First-principles data

compound  system  functional  remark  result
fluorinated MgO(111), 13.1/nm² bridging F, 4.4/nm² adsorbed HF  removal of one surface atom as MgF2(g), lateral cell area of 0.92 nm²  RPBE//r2SCAN+rVV10  not checked against measurements; a rebuilt layer, which a real surface needn't reach; an upper bound  E<sub>rem</sub>, lowest value among the sites found, any ligands sourced from the surface 3.92 eV
gallium nitride  pair made of a Fe-for-Ga substitution and a Li interstitial defect, charge +1, spin 5/2, about Cs symmetry, nucleus: Ga with 4 N at 1.94 to 1.95 Å, 3.19 Å from the atom with the most spin, mean of 2 alike, the higher in isotropic coupling's size of 2 such  PBEsol on HSE06 geometries  -  ⁶⁹Ga quadrupole coupling constant -2.96 MHz; atomic spin population (Voronoi partitioning) 0.015 electrons